First-principles data

HSE06+BSE run on C4H3N3 (Pc) finished: binding energy of the lowest direct exciton = 2.308 eV, energy of the lowest bright exciton = 3.778 eV, refractive index at 589 nm with excitons = 1.861
r2SCAN run on CoPt7 (Fm-3m) (remark: doubtful) finished: net magnetic moment = 0.59 μB per atom
r2SCAN+rVV10 run on W2NbS5Te (Cm), (010)-plane biaxial strain: -1.5% finished: calculated band gap = 0.00 eV
PET-OMat-S (machine-learned potential) run on InIrY (C2/m) (remark: doubtful: it relaxed to a cell whose proportions differ from the given one's by over 8%) finished: shear modulus (Hill average) = 31.06 GPa, Young's modulus (Hill average) = 81.96 GPa, Poisson's ratio (Hill average) = 0.319, longitudinal speed of sound in a polycrystal = 3.500 km/s, transverse speed of sound in a polycrystal = 1.803 km/s, elastic Debye temperature = 211.6 K
r2SCAN run on L21 Ru2TiSi, +0.5% strain applied along the [110] axis finished: density = 8.678 g/cm³, mean distance to the nearest neighbour = 2.579 Å, shortest distance from Ru to its first shell of neighbours = 2.579 Å, longest distance from Ru to its first shell of neighbours = 2.592 Å, mean transverse strain = -0.136 %
PBEsol+D3 run on C18H12N4 (P-1), at 2 GPa finished: hole mass (harmonic mean over directions) = 0.546 m_e
BEEF-vdW run on Al4CuCo (C2/m) finished: volume = 13.8 Å³ per atom
BEEF-vdW run on Pd5Ni5Ta2 (Pmmm), -2% strain applied along the [010] axis finished: density of states within about 0.4 eV of the Fermi level = 0.789 states/eV per atom, energy relative to the unstrained cell = 2.716 meV/atom, uniaxial stress, positive in tension = -3.048 GPa
r2SCAN run on Mn2Ba3S6 (I4/mmm), collinear AFM, moments changing sign from one (110) plane to the next (remark: doubtful: it includes the strain energy of another functional's geometry) finished: energy relative to the ferromagnetic start = 244.8 meV per Mn atom
HSE06 run on AlIn2P2As (P3m1), +1.6% biaxial strain parallel to (0001), zero out-of-plane strain finished: mean distance to the nearest neighbour = 2.507 Å, shortest distance from P to its first shell of neighbours = 2.369 Å, longest distance from P to its first shell of neighbours = 2.579 Å
PET-MAD-S 1.6 (machine-learned potential) run on CuRb2Po2 (Ibam) finished: volume = 39.6 Å³ per atom
MACE-MPA-0 (machine-learned potential) run on Au7Ag2In2 (C2/m) finished: shear modulus (Hill average) = 11.17 GPa, Young's modulus (Hill average) = 32.15 GPa, Poisson's ratio (Hill average) = 0.439, longitudinal speed of sound in a polycrystal = 2.735 km/s, transverse speed of sound in a polycrystal = 0.901 km/s, elastic Debye temperature = 112.4 K
PBEsol run on wolframite indium niobate, +1.6% uniaxial deformation along [100], cell otherwise fixed finished: calculated band gap = 3.12 eV
vdW-DF-C09 run on NiIrPt (P3m1) finished: density of states within about 0.2 eV of the Fermi level = 1.789 states/eV per atom, spin polarisation near the Fermi level = -7.07 %, largest spin moment on one atom = 0.552 μB
HSE06 run on Pb2BaCs2Te4 (C2/m), +2.4% [001]/[010] shear strain finished: calculated band gap = 1.39 eV
r2SCAN run on ScLiTe2 (Pnnm) finished: density = 4.963 g/cm³, mean distance to the nearest neighbour = 2.917 Å
TASK run on VW2Se6 (C2/m) finished: density of states within about 0.2 eV of the Fermi level = 0.459 states/eV per atom, spin polarisation near the Fermi level = 54.04 %, largest spin moment on one atom = 1.536 μB
PBEsol run on ordered Hg0.5Zn0.5Se0.5Te0.5 (Pmn2_1), -0.5% strain applied along the [100] axis finished: volume = 27.9 Å³ per atom
PBEsol run on SnFe7 (I4/mmm), -3% strain applied along the [001] axis finished: lattice constant a = 4.073 Å, lattice constant c = 11.54 Å, density = 8.841 g/cm³, mean distance to the nearest neighbour = 2.462 Å, shortest distance from Sn to its first shell of neighbours = 2.567 Å, longest distance from Sn to its first shell of neighbours = 2.884 Å
GLLB-SC run on cubic potassium hexafluoroaluminate finished: calculated smallest direct gap = 12.51 eV
PET-MAD-S 1.6 (machine-learned potential) run on TaNb2Mo3 (P2/m), -1% biaxial strain in the (001) plane finished: energy relative to the unstrained cell = 2.207 meV/atom, mean in-plane stress, positive in tension = -2.099 GPa
PBEsol run on Zn7Pd (Fm-3m) finished: density of states within about 0.2 eV of the Fermi level = 0.238 states/eV per atom
mBEEF run on Bi3Se4 (R-3m), (0001)-plane biaxial strain: -2% finished: calculated band gap = 0.00 eV
PET-OMat-S (machine-learned potential) run on rubidium lead trichloride (RbPbCl3) (R-3c) finished: formation energy = -1.67 eV per atom
r2SCAN+rVV10 run on ordered GeSe0.75Te0.25 (Pm), +1.6% strain applied along the [010] axis finished: hole mass (harmonic mean over directions) = 0.352 m_e, energy relative to the unstrained cell = 1.041 meV/atom, uniaxial stress, positive in tension = 0.793 GPa
PBEsol run on AlCdPt6 (P4/mmm) finished: density of states within about 0.2 eV of the Fermi level = 0.783 states/eV per atom, shear modulus (Hill average) = 76.90 GPa, Young's modulus (Hill average) = 208.2 GPa, elastic constant C11 = 299.6 GPa, elastic constant C12 = 211.8 GPa, elastic constant C13 = 201.8 GPa
PBEsol run on ZnNi6Mn (P-6m2) finished: volume = 10.9 Å³ per atom
rSCAN run on CuS (F-43m) finished: calculated band gap = 0.00 eV
LAK run on SbP3 (R3) finished: volume = 24.7 Å³ per atom
mBEEF run on ordered Ba0.5Ca0.5TaO3 (P4/mmm) finished: calculated band gap = 0.00 eV
OFR2 run on lead oxalate (PbC2O4) (C2/c), (010)-plane biaxial strain: +1.6% finished: calculated band gap = 2.92 eV
mBEEF run on Cu2Co (P-3m1), +3% biaxial strain parallel to (0001), zero out-of-plane strain (remark: doubtful: the run may have ended in a false, metastable or unconverged electronic or spin state) finished: density of states within about 0.2 eV of the Fermi level = 0.642 states/eV per atom, mean Fermi velocity = 4.460 10⁵ m/s, spin polarisation near the Fermi level = -53.01 %, largest spin moment on one atom = 1.767 μB